Calculated properties

Within PBEsol on r²SCAN+rVV10 geometries, the rutile modification of TiO2 ((001) film strained to 50% of the lattice mismatch with SnO2, space group I-4, ideal rutile axes with a ≤ b) (remark: this method missed its lab check; its symmetry isn't settled) is found to have a high-frequency dielectric constant along a of 6.94, an optical dielectric constant along the b axis of 6.94 and a c-axis electronic dielectric constant of 8.70.
the perovskite modification of SrTiO3 ((001) film coherently strained to SrVO3, space group I4cm, pseudocubic axes with a ≤ b) was studied in PBEsol on r²SCAN+rVV10 geometries (remark: this method missed its lab check), where its high-frequency dielectric constant along a equals 6.23, its optical dielectric constant along the b axis equals 6.23 and its c-axis electronic dielectric constant equals 5.75.
the rutile modification of TiO2 ((111) layer lattice-matched to RuO2 by in-plane strain, Cm symmetry, axes labeled as in ideal rutile with a no longer than b) was studied in PBEsol (remark: the same calculation in PBEsol on the r2SCAN+rVV10 structure missed its lab check; its symmetry isn't settled), where its high-frequency dielectric constant along a equals 7.19, its optical dielectric constant along the b axis equals 7.19 and its c-axis electronic dielectric constant equals 8.52.
Within LDA, Y/Al co-doped CaTiO3 perovskite (2 Y replacing Ca and 2 Al replacing Ti per 8 f.u.) (SQS, no configurational averaging, zero stress, space group: P1, pseudocubic axes: a ≤ b ≤ c) (remark: the same calculation in PBEsol on the r2SCAN+rVV10 structure missed its lab check) is found to have a high-frequency dielectric constant along a of 5.57, an optical dielectric constant along the b axis of 5.65 and a c-axis electronic dielectric constant of 5.56.
Within PBEsol on r²SCAN+rVV10 geometries, perovskite SrTiO3 with 1 Sr replaced by Ba in a supercell of 4 formula units ((001) film at -3% biaxial strain, space group Cmm2, pseudocubic axes a ≤ b) (remark: this method missed its lab check; for one orientation of the dopants) is found to have a high-frequency dielectric constant along a of 6.18, an optical dielectric constant along the b axis of 6.12 and a c-axis electronic dielectric constant of 5.33.
perovskite SrTiO3 with 2 Al substituting for Ti and 1 O vacancy per 8 formula units (lowest arrangement found, stress-free, space group Amm2, pseudocubic axes a ≤ b ≤ c) was studied in PBEsol on r²SCAN+rVV10 geometries (remark: this method missed its lab check; its symmetry isn't settled), where its high-frequency dielectric constant along a equals 5.55, its optical dielectric constant along the b axis equals 5.55 and its c-axis electronic dielectric constant equals 5.63.
Within PBEsol, perovskite BaTiO3 with 7 Hf for Ti in 8 formula units (one quasi-random cell, stress-free, space group P4/m, pseudocubic axes a ≤ b ≤ c) (remark: the same calculation in PBEsol on the r2SCAN+rVV10 structure missed its lab check; its symmetry isn't settled) is found to have a high-frequency dielectric constant along a of 4.92, an optical dielectric constant along the b axis of 4.92 and a c-axis electronic dielectric constant of 4.93.
Within LDA, anatase-type TiO2 with Ti-site co-doping by 4 Al and 4 Ta per 8 formula units (stress-free P2/c cell, most stable atomic arrangement found, axes from the ideal anatase unit cell (a ≤ b)) (remark: the same calculation in PBEsol on the r2SCAN+rVV10 structure missed its lab check) is found to have a high-frequency dielectric constant along a of 4.05, an optical dielectric constant along the b axis of 4.05 and a c-axis electronic dielectric constant of 4.18.
rutile TiO2 with 3 Ti replaced by Te in a supercell of 8 formula units (single SQS, zero stress, space group C2, ideal rutile axes with a ≤ b) was studied in LDA (remark: the same calculation in PBEsol on the r2SCAN+rVV10 structure missed its lab check), where its high-frequency dielectric constant along a equals 6.68, its optical dielectric constant along the b axis equals 6.68 and its c-axis electronic dielectric constant equals 9.42.
perovskite SrTiO3 with 3 Ba for Sr in 4 formula units (lowest arrangement found, (001) film clamped to the lattice of SrVO3, space group P4mm, pseudocubic axes a ≤ b) was studied in PBEsol on r²SCAN+rVV10 geometries (remark: this method missed its lab check; functionals give different forms of the perovskite cell; for one orientation of the dopants), where its high-frequency dielectric constant along a equals 6.04, its optical dielectric constant along the b axis equals 6.04 and its c-axis electronic dielectric constant equals 5.05.
defective BaTiO3 (perovskite, 8 f.u. cell, 1 Ba vacancy + 1 O vacancy) (lowest-energy config. found, stress = 0, SG Cm, pseudocubic a ≤ b ≤ c) was studied in LDA (remark: the same calculation in PBEsol on the r2SCAN+rVV10 structure missed its lab check), where its high-frequency dielectric constant along a equals 6.23, its optical dielectric constant along the b axis equals 6.23 and its c-axis electronic dielectric constant equals 5.59.
anatase-type TiO2 with Ti-site co-doping by 2 La and 1 Mo per 8 formula units (minimum-energy configuration among those examined, symmetry P1, at zero applied stress, ideal anatase axes ordered a ≤ b) was studied in LDA (remark: the same calculation in PBEsol on the r2SCAN+rVV10 structure missed its lab check; the anatase cell is probably only metastable; the anatase cell is partly reconstructed), where its high-frequency dielectric constant along a equals 5.48, its optical dielectric constant along the b axis equals 5.89 and its c-axis electronic dielectric constant equals 5.16.
an anatase cell of 16 TiO2 units in which calcium replaces 1 of the titanium atoms and fluorine replaces 2 of the oxygen atoms (stress-free P-4m2 cell, most stable atomic arrangement found, axes from the ideal anatase unit cell (a ≤ b)) was studied in LDA (remark: the same calculation in PBEsol on the r2SCAN+rVV10 structure missed its lab check), where its high-frequency dielectric constant along a equals 6.21, its optical dielectric constant along the b axis equals 6.21 and its c-axis electronic dielectric constant equals 5.85.
rutile TiO2 with 3 Ge for Ti in 8 formula units (one quasi-random cell, stress-free, space group C2/m, the ideal rutile cell's axes a ≤ b) was studied in LDA (remark: the same calculation in PBEsol on the r2SCAN+rVV10 structure missed its lab check), where its high-frequency dielectric constant along a equals 6.04, its optical dielectric constant along the b axis equals 6.04 and its c-axis electronic dielectric constant equals 7.04.
a coherent, periodic (110) multilayer of perovskite-phase SrTiO3 and BaTiO3 (1 and 1 cation planes in turn, stress-free, space group Pm, pseudocubic axes a ≤ b) was studied in PBEsol (remark: the same calculation in PBEsol on the r2SCAN+rVV10 structure missed its lab check), where its high-frequency dielectric constant along a equals 6.03, its optical dielectric constant along the b axis equals 6.03 and its c-axis electronic dielectric constant equals 6.24.
rutile TiO2 with 1 Ti replaced by Zr in a supercell of 8 formula units ((110) film at -2% biaxial strain, space group Imm2, the ideal rutile cell's axes a ≤ b) was studied in PBEsol (remark: the same calculation in PBEsol on the r2SCAN+rVV10 structure missed its lab check; for one orientation of the dopants), where its high-frequency dielectric constant along a equals 6.80, its optical dielectric constant along the b axis equals 6.80 and its c-axis electronic dielectric constant equals 8.10.